reaction Ru(PhEt)(chd)* → Ru(chd)* + PhEt* on Ru(0001) precovered with 0.6 PhEt per nm², 1.59 nm² cell, PhEt: ethylbenzene, chd: 1,3-cyclohexadiene by rev-vdW-DF2 (remark: this method missed its lab check on clean surfaces' barriers; DFT didn't follow the whole path) -> forward activation barrier from the adsorbed reactant 1.04 eV
reaction MoH(EtCp)* → Mo(EtCp)* + H* on Mo(110) by r²SCAN+rVV10//rev-vdW-DF2 (remark: the same calculation in rev-vdW-DF2 missed its lab check) -> forward activation barrier from the adsorbed reactant 0.55 eV
breakdown of CCC already adsorbed on rhodium (111) into C2* and adsorbed C by optB88-vdW//rev-vdW-DF2 (remark: the same calculation in rev-vdW-DF2 missed its lab check; the barrier may be too low, as DFT didn't follow the whole path) -> forward activation barrier from the adsorbed reactant 1.23 eV
the reaction CHCHCCCH2CHC* → CCHCH2CCCHC* + H* on Ir(111) by r²SCAN+rVV10//rev-vdW-DF2 (remark: the same calculation in rev-vdW-DF2 missed its lab check) -> forward activation barrier from the adsorbed reactant 0.74 eV
reaction Si(CH3)2(N(C(CH3)(NCH(CH3)2))(CH(CH3)2))* → iPr-amd* + Si(CH3)2* on Cu(111), iPr-amd: N,N'-diisopropylacetamidinate by RPBE//rev-vdW-DF2 -> forward activation barrier from the adsorbed reactant 0.92 eV
the reaction P2* → 2 P* on Si-terminated tetragonal MoSi2(112) by optB88-vdW//rev-vdW-DF2 (remark: the same calculation in rev-vdW-DF2 missed its lab check; the surface itself rearranges) -> forward activation barrier from the adsorbed reactant 0.39 eV